DFT results

At the DFT-r2SCAN level, Sb on Pt's site in PtAl2 (space group Fm-3m) (remark: not checked against measurements) shows a Sb impurity formation energy, referenced to bulk Sb and bulk Pt of 2.51 eV.
According to optB86b-vdW on r2SCAN geometries, a W interstitial defect in molybdenum phosphide (space group P-6m2) (remark: not checked against measurements; it pushes an atom of Mo off its site) has a solution energy of W relative to bulk W of 7.90 eV.
According to PBEsol on r2SCAN geometries, a Be-on-C substitution in tungsten carbide (space group P-6m2) (remark: not checked against measurements) has a heat of solution of beryllium (references: bulk Be, diamond-phase carbon) of 3.67 eV.
At the PBEsol on r2SCAN geometries level, a Bi-on-Ti substitution in pentatitanium trisilicide (space group P63/mcm) (most stable of the symmetry-inequivalent sites, chemical-potential limits from the pure elements or the onset of spontaneous vacancies, other compounds neglected) (remark: not checked against measurements) shows a dissolution energy of Bi from bulk Bi (Ti-rich) of 3.23 eV and a dissolution energy of Bi from bulk Bi (Si-rich) of 1.89 eV.
At the DFT-r2SCAN level, a B interstitial defect in niobium (space group Im-3m) (lowest-energy site, B coordinated by 6 Nb, relative to α-rhombohedral B) (remark: this method missed its lab check on heats of solution) shows an energy of solution ΔE_sol (ZPE not included) of -0.07 eV.
At the PBEsol on rescaled RPBE geometries level, interstitial C in Co (space group P63/mmc) (ferromagnetic, most stable site, C next to 6 Co, C taken from CH4 with release of H2) (remark: the same calculation in RPBE missed its lab check on heats of solution) shows an energy of solution ΔE_sol (ZPE not included) of 1.95 eV and a dissolution energy with RPBE zero-point correction of 1.42 eV.
At the RPBE on r2SCAN geometries level, substitutional Ga in hafnium (space group P63/mmc) (remark: not checked against measurements) shows a solution energy of Ga relative to bulk Ga of -0.50 eV.
According to RPBE on r2SCAN geometries, Ni on Al's site in OsAl (space group Pm-3m) (rich limits set by the pure elements or spontaneous vacancies, ignoring other compounds) (remark: not checked against measurements) has a dissolution energy of Ni from bulk Ni (Os-rich) of 0.66 eV and a dissolution energy of Ni from bulk Ni (Al-rich) of 1.38 eV.